DFT results

crystal	space group	system	functional	remark	result
monoclinic SnGe2SiSe8	#3	-	hybrid DFT (HSE06)	-	bulk modulus 17 GPa
tetragonal Zn2HgSSe2(100) surface	#119	8.0 Å slab	hybrid DFT (HSE06)	-	ionization energy 5.92 eV
chalcopyrite silver gallium selenide	-	substitutional Nb impurity at the Ga site, 1 of 8 replaced	hybrid DFT (HSE06)	doubtful: it includes the strain energy of another functional's geometry	substitution energy 0.88 eV
monoclinic Ta2Se3	#11	-	HSE12	-	theoretical band gap 0.00 eV
cubic AlIrTiMg	#216	substitutional Tl impurity at the Al site, x_Tl = 6.25%	hybrid DFT (HSE06)	-	theoretical widest gap near the Fermi level 1.590 eV; theoretical gap between filled and empty levels 1.590 eV
tetragonal CuNiWTi	#99	substitutional Zr impurity at the Ti site, x_Zr = 25%	DFT-PBEsol	-	lattice constant a 2.673 Å; lattice constant c 7.570 Å; mean distance from the doped site to its 12 nearest neighbours 2.714 Å; change in volume per atom 2.332 %
rhombohedral Ni6Fe(10-11) surface	#148	4.1 Å slab	HISS	doubtful: it includes the strain energy of another functional's geometry	surface energy 1.76 J/m2
rhombohedral Sc3CF3	#148	isolated sheet, 1-layer-thick film	rVV10	-	density of states within about 0.2 eV of the Fermi level 0.441 states/eV per atom
monoclinic Zr2Sc2N3	#12	-	hybrid DFT (HSE06)	-	theoretical band gap 0.00 eV
monoclinic SnGeS2Se2	#11	substitutional In impurity at the Sn site, 1 of 4 replaced	HLE17	doubtful: the moment doesn't fit the electron count, so bands are partly filled on this k-mesh	net spin moment of the cell 0.779 μB; largest spin moment on one atom 0.199 μB
tetragonal PtCo2Si2	#127	-	DFT (LDA)	-	density of states within about 0.2 eV of the Fermi level 0.591 states/eV per atom
tetragonal Fe2YBSi	#107	-	MGGAC	-	net moment 0.84 μB/atom
D019 Mg3Y	P63/mmc	neutral H interstitial, 24-atom cell, Mg-rich	DFT-PBEsol	-	defect formation energy -0.62 eV
Mn3Sb	-	(111) film, about 9 Å thick, with Ni for the outermost Mn	PBEsol+DMFT	-	largest lasting moment of a d shell in the paramagnet 2.649 μB; largest instantaneous moment of a d shell 3.056 μB
Rb2ThPbS4	P2/m	Br substituting for S (next to 1 Pb, 3 Rb and 2 Th), 12.5% Br	DFT-PBEsol	doubtful	net spin moment of the cell 0.250 μB; largest spin moment on one atom 0.040 μB
monoclinic Mg7PTe8	#8	dopants far apart	DFT (LDA)	-	interaction energy of the pair (negative for attraction) -0.426 eV
tetragonal Zn3Hf2Sc	#123	-	HSE12s	-	density of states within about 0.4 eV of the Fermi level 0.503 states/eV per atom
hexagonal Pt3Ru3MoTa	#187	substitutional Pd impurity at the Pt site, 1 of 9 replaced	DFT (r2SCAN)	-	substitution energy 0.55 eV
tetragonal Al5Ni2TaTi2	#127	-	hybrid DFT (HSE06)	doubtful: it includes the strain energy of another functional's geometry	energy of formation -0.46 eV/atom
rhombohedral TiHfN2(11-20) surface	#166	4.6 Å slab	hybrid DFT (HSE06)	-	theoretical band gap 0.00 eV
tetragonal GaZn2AuBa	#107	neutral vacancy on the Au sublattice, 25-atom cell, chemical potentials of the pure elements	DFT (r2SCAN)	-	defect formation energy 1.67 eV
rhombohedral Mo2Ta5(0001) surface	#166	6.5 Å slab	HISS	doubtful: it includes the strain energy of another functional's geometry	surface energy 3.98 J/m2
orthorhombic Ni3Co3Si4	#25	-	DFT (LDA)	-	density of states within about 0.4 eV of the Fermi level 0.775 states/eV per atom; spin polarisation near the Fermi level -11.94 %; largest spin moment on one atom 0.431 μB
Ga12Al6ON14As3	P31m	-	hybrid DFT (HSE06)	-	density of states within about 0.4 eV of the Fermi level 0.113 states/eV per atom
tetragonal FeHfScMg	#99	-	DFT (r2SCAN)	-	lattice constant a 3.066 Å; lattice constant c 8.202 Å
trigonal Al2AsSb(11-20) surface	#156	8.3 Å slab	vdW-DF3-opt1	doubtful: it includes the strain energy of another functional's geometry	surface energy 0.65 J/m2
tetragonal vanadium(III) oxyfluoride(001) surface	#92	7.6 Å slab	HSE12	-	largest spin moment on one atom 1.665 μB
Fe2Pd8Al	C2/m	-	MACE-MPA-0 (machine-learned potential)	-	shear modulus (Hill average) 52.18 GPa; Young's modulus (Hill average) 140.9 GPa; Poisson's ratio (Hill average) 0.351; longitudinal speed of sound in a polycrystal 4.737 km/s; transverse speed of sound in a polycrystal 2.272 km/s; elastic Debye temperature 309.9 K
RhIn2	P4/mmm	-	HSE12	-	density of states within about 0.4 eV of the Fermi level 0.361 states/eV per atom
monoclinic VB3(001) surface	#12	5.5 Å slab	DFT (r2SCAN)	-	mean distance to the nearest neighbour 1.741 Å; distance between the film's outermost nuclei 4.007 Å; shortest distance between two atoms 1.617 Å
rhombohedral Mo2VTi2(0001) surface	#166	9.0 Å slab	r²SCAN+SOC	-	density of states within about 0.2 eV of the Fermi level 1.172 states/eV per atom
rhombohedral Ni5PdPt2	#160	substitutional Ag impurity at the Ni site (site 1 of 5), x_Ag = 20%	PBEsol+DMFT	-	largest lasting moment of a d shell in the paramagnet 0.583 μB; largest instantaneous moment of a d shell 1.065 μB